Relaxed structures from a DFT study of these cases:
- bis(acetylacetonato)dicarbonylruthenium adsorbed on a full inhibitor layer of acetic acid (bound by AcOH → C2H3O2* + ½ H2; 7.6 per nm²) on bare Ru(0001)
- the reaction [C2H3O2]* + Ru(acac)2(CO)2 → [C2H3O2]Ru(acac)2(CO)* + CO (Ru(acac)2(CO)2 = bis(acetylacetonato)dicarbonylruthenium) at a full inhibitor layer of acetic acid (bound by AcOH → C2H3O2* + ½ H2; 7.6 per nm²) on bare Ru(0001)
- the reaction Ru(acac)2(CO)2 → Ru(acac)2(CO)* + CO* (Ru(acac)2(CO)2 = bis(acetylacetonato)dicarbonylruthenium) at a full inhibitor layer of acetic acid (bound by AcOH → C2H3O2* + ½ H2; 7.6 per nm²) on bare Ru(0001)
- the reaction Ru(acac)2(CO)2 → Ru(acac)(CO)2* + acac* (Ru(acac)2(CO)2 = bis(acetylacetonato)dicarbonylruthenium) at a full inhibitor layer of acetic acid (bound by AcOH → C2H3O2* + ½ H2; 7.6 per nm²) on bare Ru(0001)
- bis(acetylacetonato)dicarbonylruthenium adsorbed on a full inhibitor layer of acetic acid (bound by AcOH → C2H3O2* + ½ H2; 7.6 per nm²), less one molecule per cell, on bare Ru(0001)
- the reaction Ru(acac)2(CO)2 → Ru(acac)2(CO)* + CO* (Ru(acac)2(CO)2 = bis(acetylacetonato)dicarbonylruthenium) at a full inhibitor layer of acetic acid (bound by AcOH → C2H3O2* + ½ H2; 7.6 per nm²), less one molecule per cell, on bare Ru(0001)
- the reaction [C2H3O2]* + Ru(acac)2(CO)2 → [C2H3O2]Ru(acac)2(CO)* + CO (Ru(acac)2(CO)2 = bis(acetylacetonato)dicarbonylruthenium) at a full inhibitor layer of acetic acid (bound by AcOH → C2H3O2* + ½ H2; 7.6 per nm²), less one molecule per cell, on bare Ru(0001)
- the reaction Ru(acac)2(CO)2 → Ru(acac)(CO)2* + acac* (Ru(acac)2(CO)2 = bis(acetylacetonato)dicarbonylruthenium) at a full inhibitor layer of acetic acid (bound by AcOH → C2H3O2* + ½ H2; 7.6 per nm²), less one molecule per cell, on bare Ru(0001)

They can include metastable forms and reference structures, such as a clean host or a free molecule. Learned potentials proposed many of the starting structures, and made any amorphous part.

A slab (C34H47O28Ru101), relaxed in r2SCAN+rVV10 with the first 50 atoms held:
210
Lattice="13.485 0 0 -6.7425 11.6784 0 0 0 30" pbc="T T F"
Ru 0 1.557 6
Ru 2.697 1.557 6
Ru 5.394 1.557 6
Ru 8.091 1.557 6
Ru 10.788 1.557 6
Ru -1.349 3.893 6
Ru 1.348 3.893 6
Ru 4.045 3.893 6
Ru 6.742 3.893 6
Ru 9.439 3.893 6
Ru -2.697 6.229 6
Ru 0 6.229 6
Ru 2.697 6.229 6
Ru 5.394 6.229 6
Ru 8.091 6.229 6
Ru -4.046 8.564 6
Ru -1.349 8.564 6
Ru 1.348 8.564 6
Ru 4.045 8.564 6
Ru 6.742 8.564 6
Ru -5.394 10.9 6
Ru -2.697 10.9 6
Ru 0 10.9 6
Ru 2.697 10.9 6
Ru 5.394 10.9 6
Ru 1.348 0.779 8.126
Ru 4.045 0.779 8.126
Ru 6.742 0.779 8.126
Ru 9.439 0.779 8.126
Ru 12.136 0.779 8.126
Ru 0 3.114 8.126
Ru 2.697 3.114 8.126
Ru 5.394 3.114 8.126
Ru 8.091 3.114 8.126
Ru 10.788 3.114 8.126
Ru -1.349 5.45 8.126
Ru 1.348 5.45 8.126
Ru 4.045 5.45 8.126
Ru 6.742 5.45 8.126
Ru 9.439 5.45 8.126
Ru -2.697 7.786 8.126
Ru 0 7.786 8.126
Ru 2.697 7.786 8.126
Ru 5.394 7.786 8.126
Ru 8.091 7.786 8.126
Ru -4.046 10.121 8.126
Ru -1.349 10.121 8.126
Ru 1.348 10.121 8.126
Ru 4.045 10.121 8.126
Ru 6.742 10.121 8.126
Ru 0.004 1.564 10.246
Ru 2.689 6.226 10.248
Ru 5.389 6.226 10.249
Ru 4.048 8.565 10.242
Ru 6.747 8.562 10.246
Ru -5.395 10.898 10.246
Ru 5.397 10.906 10.24
Ru 2.702 1.554 10.257
Ru 5.4 1.553 10.259
Ru 8.091 1.553 10.254
Ru 10.79 1.561 10.26
Ru -1.349 3.894 10.258
Ru 1.351 3.897 10.255
Ru 4.051 3.89 10.251
Ru 6.746 3.897 10.257
Ru 9.44 3.894 10.268
Ru -2.708 6.229 10.261
Ru -0.005 6.23 10.255
Ru 8.088 6.228 10.261
Ru -4.046 8.556 10.253
Ru -1.354 8.564 10.259
Ru 1.351 8.567 10.252
Ru -2.701 10.895 10.257
Ru -0.002 10.897 10.259
Ru 2.7 10.901 10.259
Ru 5.43 7.8 12.247
Ru 1.349 0.743 12.285
Ru 6.775 0.748 12.3
Ru 4.068 0.785 12.302
Ru 9.488 0.787 12.308
Ru 12.142 0.775 12.284
Ru 0.035 3.112 12.295
Ru 2.678 3.121 12.29
Ru 5.393 3.082 12.296
Ru 8.097 3.116 12.287
Ru 10.818 3.14 12.309
Ru -1.375 5.447 12.289
Ru 4.042 5.45 12.28
Ru 9.387 5.45 12.331
Ru 1.334 5.482 12.3
Ru 6.686 5.482 12.319
Ru -2.708 7.795 12.314
Ru 0.023 7.775 12.288
Ru 2.739 7.806 12.285
Ru 8.063 7.797 12.276
Ru -4.094 10.122 12.3
Ru -1.373 10.097 12.298
Ru 1.345 10.134 12.299
Ru 4.079 10.089 12.29
Ru 6.733 10.087 12.253
O 1.335 0.521 14.349
O 12.024 0.729 14.334
O 8.133 3.241 14.317
O -1.465 5.33 14.344
O 4.116 5.469 14.336
O 0.171 7.646 14.341
O -1.494 9.915 14.348
O 6.94 0.56 14.354
O 9.78 0.812 14.376
O 4.185 0.931 14.377
O 5.309 2.877 14.356
O 0.254 3.088 14.359
O 2.493 3.131 14.354
O 11.011 3.329 14.398
O 9.095 5.272 14.434
O 6.351 5.536 14.418
O 1.288 5.703 14.371
O 2.986 7.946 14.361
O -2.634 7.977 14.389
O 4.192 9.831 14.373
O -4.302 10.257 14.381
O 1.295 10.282 14.374
C 10.914 0.781 14.931
C 4.764 1.9 14.94
C 1.375 3.081 14.933
C -1.927 4.325 14.945
C 8.541 4.254 14.944
C 0.779 6.71 14.929
C -2.048 8.949 14.942
C 3.613 8.866 14.949
C -4.89 11.219 14.949
C 0.751 11.269 14.941
C 5.206 5.489 14.958
H 6.912 8.664 15.441
H 7.454 6.974 15.523
H 8.647 8.244 15.467
C 7.661 7.993 15.864
C 10.954 0.775 16.429
C 4.837 1.907 16.44
C 1.381 3.039 16.434
C 8.363 4.171 16.433
C -1.823 4.368 16.443
C 0.882 6.831 16.423
C 3.725 8.8 16.445
C -1.98 8.987 16.44
C -5.053 11.176 16.438
C 0.742 11.311 16.441
C 5.129 5.523 16.459
H 7.48 3.571 16.641
H 5.886 1.908 16.732
H -0.791 4.573 16.713
H 1.107 7.865 16.678
H -0.934 8.921 16.737
H -6.114 11.057 16.672
H 7.975 0.549 16.773
H 11.933 1.096 16.78
H 10.168 1.412 16.833
H 0.502 2.516 16.805
H 2.288 2.561 16.792
H 4.385 2.823 16.82
H 1.372 4.065 16.808
H -2.438 5.193 16.808
H 4.105 5.339 16.781
H 1.659 6.176 16.812
H 5.446 6.505 16.817
H 3.481 7.806 16.807
H 4.732 9.078 16.756
H -2.366 9.944 16.793
H -0.29 11.332 16.785
H 4.035 11.437 16.781
H 2.013 0.44 16.874
H 4.338 1.036 16.861
H 11.347 3.434 16.898
H 9.22 3.653 16.863
H 5.799 4.785 16.891
H 8.28 5.153 16.891
H -0.078 6.575 16.874
H -2.543 8.174 16.886
H 3.026 9.514 16.884
H -4.505 10.352 16.884
H 1.245 10.446 16.864
H 9.409 6.903 17.434
C 7.649 8.053 17.353
O 6.672 8.691 17.871
C 8.678 7.405 18.053
H -2.808 6.181 19.191
H -3.386 11.662 19.335
H 2.135 1.242 19.404
C 8.873 7.354 19.43
O 4.061 10.771 19.439
C 4.974 10.094 19.604
O -5.677 10.501 19.561
Ru 6.441 8.989 19.884
C 2.648 0.482 19.999
C -3.416 6.626 19.975
C 5.295 7.537 20.048
O 4.583 6.639 20.117
O 8.126 7.884 20.318
C -5.101 11.157 20.485
H -2.808 7.323 20.556
H 9.735 5.846 20.662
H 3.183 0.965 20.812
O 6.452 9.334 21.91
C -5.332 11.02 21.858
C 7.242 10.154 22.475
H -4.747 11.651 22.512
C 7.129 10.164 23.974
H 7.237 9.146 24.347
H 6.13 10.504 24.254
H -5.615 10.808 24.44

A slab (C34H47O28Ru101), relaxed in r2SCAN+rVV10 with the first 50 atoms held:
210
Lattice="13.485 0 0 -6.7425 11.6784 0 0 0 30" pbc="T T F"
Ru 0 1.557 6
Ru 2.697 1.557 6
Ru 5.394 1.557 6
Ru 8.091 1.557 6
Ru 10.788 1.557 6
Ru -1.349 3.893 6
Ru 1.348 3.893 6
Ru 4.045 3.893 6
Ru 6.742 3.893 6
Ru 9.439 3.893 6
Ru -2.697 6.229 6
Ru 0 6.229 6
Ru 2.697 6.229 6
Ru 5.394 6.229 6
Ru 8.091 6.229 6
Ru -4.046 8.564 6
Ru -1.349 8.564 6
Ru 1.348 8.564 6
Ru 4.045 8.564 6
Ru 6.742 8.564 6
Ru -5.394 10.9 6
Ru -2.697 10.9 6
Ru 0 10.9 6
Ru 2.697 10.9 6
Ru 5.394 10.9 6
Ru 1.348 0.779 8.126
Ru 4.045 0.779 8.126
Ru 6.742 0.779 8.126
Ru 9.439 0.779 8.126
Ru 12.136 0.779 8.126
Ru 0 3.114 8.126
Ru 2.697 3.114 8.126
Ru 5.394 3.114 8.126
Ru 8.091 3.114 8.126
Ru 10.788 3.114 8.126
Ru -1.349 5.45 8.126
Ru 1.348 5.45 8.126
Ru 4.045 5.45 8.126
Ru 6.742 5.45 8.126
Ru 9.439 5.45 8.126
Ru -2.697 7.786 8.126
Ru 0 7.786 8.126
Ru 2.697 7.786 8.126
Ru 5.394 7.786 8.126
Ru 8.091 7.786 8.126
Ru -4.046 10.121 8.126
Ru -1.349 10.121 8.126
Ru 1.348 10.121 8.126
Ru 4.045 10.121 8.126
Ru 6.742 10.121 8.126
Ru 0.004 1.563 10.246
Ru 2.689 6.226 10.247
Ru 5.389 6.226 10.249
Ru 4.048 8.565 10.242
Ru 6.747 8.562 10.245
Ru -5.394 10.898 10.246
Ru 5.397 10.906 10.24
Ru 2.703 1.554 10.257
Ru 5.4 1.553 10.259
Ru 8.091 1.553 10.255
Ru 10.79 1.561 10.26
Ru -1.349 3.894 10.258
Ru 1.351 3.897 10.254
Ru 4.051 3.89 10.251
Ru 6.746 3.896 10.257
Ru 9.44 3.893 10.268
Ru -2.707 6.228 10.258
Ru -0.005 6.23 10.254
Ru 8.088 6.228 10.26
Ru -4.047 8.557 10.251
Ru -1.354 8.565 10.26
Ru 1.351 8.567 10.253
Ru -2.7 10.895 10.259
Ru -0.003 10.896 10.261
Ru 2.7 10.901 10.26
Ru 5.43 7.801 12.247
Ru 1.35 0.744 12.284
Ru 6.774 0.748 12.3
Ru 4.069 0.786 12.303
Ru 9.488 0.787 12.31
Ru 12.142 0.774 12.284
Ru 0.035 3.112 12.293
Ru 2.678 3.121 12.29
Ru 5.394 3.083 12.296
Ru 8.097 3.118 12.29
Ru 10.818 3.14 12.309
Ru -1.374 5.446 12.289
Ru 4.042 5.45 12.28
Ru 9.388 5.449 12.327
Ru 1.335 5.481 12.298
Ru 6.686 5.483 12.319
Ru -2.71 7.794 12.306
Ru 0.024 7.774 12.288
Ru 2.738 7.806 12.284
Ru 8.062 7.798 12.275
Ru -4.093 10.122 12.303
Ru -1.374 10.096 12.306
Ru 1.344 10.134 12.301
Ru 4.079 10.088 12.289
Ru 6.733 10.087 12.253
O 1.336 0.522 14.345
O 12.027 0.729 14.335
O 8.135 3.254 14.324
O -1.462 5.328 14.346
O 4.115 5.47 14.335
O 0.177 7.64 14.343
O 6.937 0.563 14.352
O 9.783 0.813 14.379
O 4.188 0.935 14.379
O 5.31 2.882 14.354
O 0.252 3.088 14.356
O 2.491 3.131 14.356
O 11.01 3.33 14.397
O 9.1 5.286 14.425
O 6.35 5.542 14.42
O 1.294 5.698 14.367
O 2.985 7.946 14.358
O -2.634 7.953 14.371
O 4.192 9.831 14.37
O -1.493 9.891 14.365
O -4.293 10.262 14.384
O 1.295 10.286 14.38
C 10.917 0.78 14.933
C 4.766 1.905 14.94
C 1.372 3.083 14.933
C -1.93 4.325 14.946
C 8.546 4.271 14.944
C 0.79 6.707 14.929
C -2.017 8.898 14.94
C 3.609 8.869 14.947
C -4.884 11.224 14.948
C 0.752 11.277 14.943
C 5.204 5.497 14.959
H 8.642 8.243 15.433
H 6.913 8.696 15.407
H 7.419 6.999 15.515
C 7.653 8.019 15.837
C 10.96 0.772 16.432
C 4.839 1.919 16.44
C 1.37 3.046 16.434
C 8.374 4.202 16.434
C -1.836 4.368 16.445
C 0.91 6.825 16.421
C -1.903 8.844 16.435
C 3.707 8.814 16.442
C -5.047 11.197 16.437
C 0.749 11.336 16.442
C 5.123 5.548 16.459
H 7.45 3.668 16.647
H 5.888 1.957 16.733
H -0.809 4.582 16.724
H 1.075 7.867 16.684
H -0.918 9.191 16.737
H -6.111 11.133 16.676
H 7.995 0.572 16.759
H 11.939 1.097 16.781
H 10.173 1.407 16.838
H 0.486 2.525 16.797
H 2.273 2.568 16.802
H 4.357 2.821 16.816
H 1.358 4.073 16.804
H -2.466 5.183 16.808
H 4.1 5.364 16.781
H 1.73 6.211 16.788
H 5.435 6.537 16.804
H -2.067 7.829 16.786
H 3.467 7.822 16.811
H 4.709 9.101 16.759
H -0.282 11.379 16.79
H 4.046 11.433 16.783
H 2.067 0.448 16.863
H 4.369 1.033 16.864
H 11.339 3.43 16.896
H 9.191 3.616 16.855
H 5.795 4.82 16.906
H 8.367 5.187 16.894
H -0.023 6.506 16.887
H -2.654 9.499 16.881
H 2.998 9.525 16.868
H -4.537 10.353 16.89
H 1.243 10.472 16.878
C 7.64 8.099 17.325
H -4.002 7.088 17.42
O 6.622 8.676 17.834
C 8.711 7.532 18.032
H -2.696 6.479 19.193
H 1.689 1.384 19.3
H 3.056 0.288 19.406
C 8.898 7.507 19.412
O 3.84 10.57 19.421
O -5.893 10.586 19.53
C 4.801 9.956 19.565
Ru 6.348 8.966 19.841
C 2.239 0.73 19.981
C -3.348 6.869 19.972
C 5.319 7.429 19.997
O 4.68 6.478 20.064
O 8.109 7.992 20.29
C -5.417 11.315 20.457
H 9.852 6.058 20.646
H -2.803 7.603 20.569
H 2.647 1.32 20.798
C -5.671 11.177 21.825
O 6.307 9.314 21.866
C 6.991 10.222 22.436
H 1.567 0.198 22.483
C 6.853 10.23 23.933
H 5.813 10.431 24.195
H 7.096 9.24 24.32
H -5.992 10.974 24.403

A slab (C34H47O28Ru101), relaxed in r2SCAN+rVV10 with the first 50 atoms held:
210
Lattice="13.485 0 0 -6.7425 11.6784 0 0 0 30" pbc="T T F"
Ru 0 1.557 6
Ru 2.697 1.557 6
Ru 5.394 1.557 6
Ru 8.091 1.557 6
Ru 10.788 1.557 6
Ru -1.349 3.893 6
Ru 1.348 3.893 6
Ru 4.045 3.893 6
Ru 6.742 3.893 6
Ru 9.439 3.893 6
Ru -2.697 6.229 6
Ru 0 6.229 6
Ru 2.697 6.229 6
Ru 5.394 6.229 6
Ru 8.091 6.229 6
Ru -4.046 8.564 6
Ru -1.349 8.564 6
Ru 1.348 8.564 6
Ru 4.045 8.564 6
Ru 6.742 8.564 6
Ru -5.394 10.9 6
Ru -2.697 10.9 6
Ru 0 10.9 6
Ru 2.697 10.9 6
Ru 5.394 10.9 6
Ru 1.348 0.779 8.126
Ru 4.045 0.779 8.126
Ru 6.742 0.779 8.126
Ru 9.439 0.779 8.126
Ru 12.136 0.779 8.126
Ru 0 3.114 8.126
Ru 2.697 3.114 8.126
Ru 5.394 3.114 8.126
Ru 8.091 3.114 8.126
Ru 10.788 3.114 8.126
Ru -1.349 5.45 8.126
Ru 1.348 5.45 8.126
Ru 4.045 5.45 8.126
Ru 6.742 5.45 8.126
Ru 9.439 5.45 8.126
Ru -2.697 7.786 8.126
Ru 0 7.786 8.126
Ru 2.697 7.786 8.126
Ru 5.394 7.786 8.126
Ru 8.091 7.786 8.126
Ru -4.046 10.121 8.126
Ru -1.349 10.121 8.126
Ru 1.348 10.121 8.126
Ru 4.045 10.121 8.126
Ru 6.742 10.121 8.126
Ru 8.09 1.548 10.24
Ru 0.006 1.561 10.245
Ru 6.741 3.894 10.244
Ru 8.094 6.231 10.24
Ru -4.045 8.555 10.247
Ru 6.737 8.569 10.234
Ru 2.701 1.557 10.262
Ru 5.396 1.56 10.257
Ru 10.794 1.557 10.253
Ru -1.345 3.893 10.25
Ru 1.354 3.897 10.258
Ru 4.048 3.897 10.259
Ru 9.445 3.889 10.25
Ru -2.713 6.235 10.252
Ru 0.002 6.231 10.254
Ru 2.7 6.218 10.257
Ru 5.398 6.232 10.258
Ru -1.351 8.564 10.262
Ru 1.354 8.563 10.253
Ru 4.053 8.559 10.256
Ru -5.399 10.886 10.253
Ru -2.702 10.897 10.267
Ru -0.009 10.895 10.256
Ru 2.701 10.894 10.256
Ru 5.396 10.905 10.25
Ru 1.348 0.74 12.295
Ru 4.072 0.801 12.307
Ru 6.767 0.752 12.286
Ru 9.482 0.782 12.29
Ru 12.136 0.775 12.285
Ru 0.032 3.111 12.287
Ru 2.674 3.125 12.302
Ru 5.397 3.11 12.293
Ru 8.092 3.103 12.259
Ru 10.815 3.142 12.291
Ru -1.373 5.444 12.282
Ru 9.388 5.426 12.305
Ru 1.338 5.481 12.303
Ru 4.084 5.465 12.326
Ru 6.732 5.466 12.263
Ru -2.694 7.796 12.305
Ru 0.023 7.772 12.294
Ru 2.734 7.801 12.279
Ru 5.427 7.78 12.281
Ru -4.085 10.132 12.302
Ru -1.377 10.094 12.314
Ru 1.329 10.137 12.294
Ru 4.065 10.086 12.297
Ru 6.727 10.1 12.269
Ru 8.061 7.786 12.452
O 6.919 0.598 14.329
O 9.734 0.833 14.338
O 11.974 0.794 14.323
O 5.335 2.944 14.34
O 0.222 3.084 14.333
O 8.096 3.166 14.283
O -1.494 5.325 14.331
O 0.146 7.627 14.345
C 8.061 7.705 14.284
O -2.607 7.95 14.344
O 2.884 7.949 14.326
O 1.373 0.542 14.368
O 4.223 0.993 14.374
O 2.461 3.134 14.369
O 10.963 3.341 14.357
O 9.018 5.207 14.36
O 4.159 5.447 14.379
O 1.266 5.687 14.367
O -1.516 9.909 14.372
O 4.034 9.866 14.367
O -4.254 10.288 14.371
O 1.245 10.312 14.361
C 10.863 0.868 14.911
C 4.832 1.95 14.932
C 1.334 3.068 14.928
C 8.492 4.19 14.905
C -2.007 4.343 14.933
C 0.719 6.672 14.936
C -2.102 8.941 14.942
C 3.386 8.939 14.929
C 0.746 11.325 14.927
C -4.76 11.286 14.96
C 4.659 5.95 15.419
O 5.495 6.904 15.412
O 8.106 7.625 15.454
O 6.122 10.634 16.167
C 10.862 1.014 16.401
C 4.979 1.921 16.425
C 1.285 2.991 16.425
C 8.256 4.196 16.37
C -2.008 4.397 16.425
C 0.72 6.699 16.435
C -2.203 8.94 16.433
C 3.167 8.976 16.402
C 6.266 9.506 16.387
C -4.607 11.348 16.446
C 0.825 11.407 16.422
H 7.195 4.405 16.517
H 3.357 4.696 16.531
H 3.115 0.101 16.65
H 2.105 9.144 16.56
H 11.797 1.46 16.731
H 10.009 1.616 16.706
H 0.421 2.403 16.729
H 5.888 2.448 16.706
C 4.219 5.329 16.714
H -3.172 8.553 16.744
H 1.838 11.191 16.747
H 7.285 0.72 16.759
H 5.011 0.894 16.782
H 2.193 2.548 16.82
H 8.458 3.206 16.779
H 10.823 3.643 16.848
H 1.183 4 16.827
H -0.994 4.21 16.778
H -2.327 5.384 16.762
H -0.148 6.142 16.79
H 1.627 6.243 16.825
H 0.632 7.72 16.793
H 3.431 8.022 16.845
H -1.46 8.25 16.834
H -2.028 9.938 16.831
H 10.783 0.031 16.862
H 1.364 0.292 16.888
H 4.136 2.434 16.885
H 8.812 4.978 16.878
H 3.745 9.758 16.882
H -4.639 10.349 16.873
H 0.157 10.661 16.858
Ru 6.61 7.852 16.988
H 5.046 4.734 17.103
H 4.024 6.089 17.47
O 6.933 6.041 18.019
O -3.607 6.575 18.034
O 7.955 8.656 18.254
O 5.126 7.976 18.356
C 7.254 5.7 19.208
C 9.716 6.283 19.224
C 7.701 9.034 19.434
H 5.862 4.101 19.464
C 5.265 8.512 19.507
H -3.703 9.459 19.597
H -1.813 7.011 19.739
C 8.492 5.842 19.821
H 3.254 9.161 19.771
C 6.146 5.021 19.985
H 5.262 5.662 19.993
C -2.558 6.328 20.149
C 6.438 9.024 20.05
H -2.11 5.33 20.199
C -4.598 9.528 20.212
C 3.99 8.553 20.304
H 3.574 7.547 20.383
H -4.75 10.56 20.533
H 8.552 5.524 20.856
H 6.431 4.773 21.006
H -4.466 8.919 21.109
H 6.386 9.414 21.058
H -2.818 6.62 21.168
H 4.138 8.964 21.3

A slab (C22H33O22Ru100), relaxed in r2SCAN+rVV10 with the first 50 atoms held:
177
Lattice="13.485 0 0 -6.7425 11.6784 0 0 0 25" pbc="T T F"
Ru 0 1.557 6
Ru 2.697 1.557 6
Ru 5.394 1.557 6
Ru 8.091 1.557 6
Ru 10.788 1.557 6
Ru -1.349 3.893 6
Ru 1.348 3.893 6
Ru 4.045 3.893 6
Ru 6.742 3.893 6
Ru 9.439 3.893 6
Ru -2.697 6.229 6
Ru 0 6.229 6
Ru 2.697 6.229 6
Ru 5.394 6.229 6
Ru 8.091 6.229 6
Ru -4.046 8.564 6
Ru -1.349 8.564 6
Ru 1.348 8.564 6
Ru 4.045 8.564 6
Ru 6.742 8.564 6
Ru -5.394 10.9 6
Ru -2.697 10.9 6
Ru 0 10.9 6
Ru 2.697 10.9 6
Ru 5.394 10.9 6
Ru 1.348 0.779 8.126
Ru 4.045 0.779 8.126
Ru 6.742 0.779 8.126
Ru 9.439 0.779 8.126
Ru 12.136 0.779 8.126
Ru 0 3.114 8.126
Ru 2.697 3.114 8.126
Ru 5.394 3.114 8.126
Ru 8.091 3.114 8.126
Ru 10.788 3.114 8.126
Ru -1.349 5.45 8.126
Ru 1.348 5.45 8.126
Ru 4.045 5.45 8.126
Ru 6.742 5.45 8.126
Ru 9.439 5.45 8.126
Ru -2.697 7.786 8.126
Ru 0 7.786 8.126
Ru 2.697 7.786 8.126
Ru 5.394 7.786 8.126
Ru 8.091 7.786 8.126
Ru -4.046 10.121 8.126
Ru -1.349 10.121 8.126
Ru 1.348 10.121 8.126
Ru 4.045 10.121 8.126
Ru 6.742 10.121 8.126
Ru -2.702 6.212 10.244
Ru 5.384 6.223 10.245
Ru 8.089 6.218 10.243
Ru -4.051 8.565 10.243
Ru -1.343 8.572 10.248
Ru 0.008 1.557 10.259
Ru 2.701 1.554 10.263
Ru 5.396 1.554 10.263
Ru 8.088 1.561 10.261
Ru 10.791 1.564 10.26
Ru -1.349 3.89 10.258
Ru 1.349 3.9 10.259
Ru 4.05 3.889 10.254
Ru 6.747 3.894 10.259
Ru 9.44 3.889 10.259
Ru -0.001 6.233 10.255
Ru 2.688 6.225 10.252
Ru 1.352 8.568 10.256
Ru 4.05 8.57 10.254
Ru 6.748 8.563 10.254
Ru -5.392 10.895 10.257
Ru -2.699 10.906 10.259
Ru 0.003 10.902 10.261
Ru 2.699 10.907 10.261
Ru 5.4 10.906 10.253
Ru -2.693 7.757 12.24
Ru 1.35 0.726 12.308
Ru 4.06 0.795 12.316
Ru 6.773 0.76 12.309
Ru 9.47 0.808 12.305
Ru 12.12 0.794 12.296
Ru 0.031 3.109 12.3
Ru 2.667 3.124 12.295
Ru 5.399 3.09 12.303
Ru 8.089 3.126 12.289
Ru 10.797 3.159 12.31
Ru -1.366 5.447 12.282
Ru 4.038 5.445 12.288
Ru 1.33 5.492 12.309
Ru 6.69 5.485 12.288
Ru 9.387 5.475 12.294
Ru 0.009 7.785 12.29
Ru 2.738 7.809 12.293
Ru 5.402 7.78 12.25
Ru 8.1 7.762 12.271
Ru -4.017 10.082 12.29
Ru -1.369 10.109 12.295
Ru 1.343 10.14 12.302
Ru 4.061 10.107 12.289
Ru 6.752 10.114 12.294
O 9.2 6.159 14.231
O -1.488 5.385 14.344
O 6.317 6.009 14.313
O 0.095 7.659 14.333
O -3.8 9.758 14.343
O 6.899 10.166 14.347
O 1.283 0.432 14.377
O 6.92 0.569 14.374
O 11.941 0.816 14.355
O 9.698 0.899 14.379
O 4.177 0.969 14.387
O 5.333 2.899 14.366
O 0.222 3.085 14.366
O 2.462 3.129 14.351
O 10.923 3.425 14.388
O 4.149 5.458 14.355
O 1.259 5.738 14.38
O 2.992 7.959 14.376
O -1.569 9.92 14.36
O 4.087 9.913 14.355
O 1.252 10.28 14.373
H 7.756 3.964 14.462
C 10.829 0.883 14.943
C 1.347 3.065 14.937
C 5.232 5.734 14.924
C 0.705 6.729 14.931
C 3.575 8.923 14.944
C -2.675 9.69 14.922
C -5.986 11.108 14.938
C 4.757 1.936 14.951
C -2.015 4.413 14.951
C 0.692 11.249 14.951
C 8.24 4.261 15.406
C 8.713 5.7 15.364
H 9.076 3.585 15.568
H 7.52 4.137 16.211
C 10.858 0.93 16.442
C 1.377 2.958 16.432
C 5.263 5.745 16.421
O 8.699 6.386 16.377
C 0.746 6.843 16.426
C 3.719 8.89 16.439
C -2.674 9.267 16.36
C -5.904 11.017 16.433
C 0.599 11.22 16.448
C 4.781 1.972 16.451
C -2.002 4.482 16.45
H -3.329 8.397 16.467
H 2.017 2.122 16.708
H 1.034 7.86 16.689
H -1.662 9.033 16.681
H 4.762 9.08 16.698
H 7.599 9.972 16.738
H -0.455 11.214 16.727
H 9.957 1.402 16.83
H 11.744 1.468 16.775
H 5.814 2.064 16.788
H 0.379 2.802 16.832
H 4.235 2.853 16.788
H 1.812 3.869 16.848
H -0.967 4.531 16.786
H 5.594 4.759 16.753
H -2.509 5.394 16.77
H 4.265 5.917 16.816
H 5.984 6.474 16.787
H -0.256 6.672 16.82
H 3.397 7.938 16.846
H -5.015 11.534 16.792
H 4.173 11.588 16.823
H 7.795 0.442 16.863
H 4.329 1.075 16.871
H 10.994 3.622 16.897
H 1.442 6.127 16.859
H 3.115 9.689 16.872
H 1.08 10.334 16.853
H 6.702 11.5 16.863
H -3.082 10.069 16.981
